Computed values

We ran r²SCAN+rVV10 on C2H9N4NaO3S (P-1) and found that its effective electron mass at 8° to the a direction is 4.4 m_e, its effective electron mass along a direction 10° from [010] is 24 m_e and its electron m* at 10° relative to the a–b plane normal is 44 m_e.
We ran r²SCAN+rVV10 on potassium neptunium sulfide (K4Np3S8) (R-3m) and found that its mn* parallel to the (001) plane is 37 m_e.